First-principles data

1. tantalum diboride (TaB<sub>2</sub>) (space group P6/mmm), F interstitial (F<sub>i</sub>), most stable site, F next to 1 B, F taken from F2 gas: RPBE on rescaled r²SCAN geometries (remark: not checked against measurements; the real crystal is probably full of vacancies, unlike this ideal one) solution energy E<sub>sol</sub> excluding zero-point energy 3.69 eV, energy of dissolution (r2SCAN ZPVE included) 3.75 eV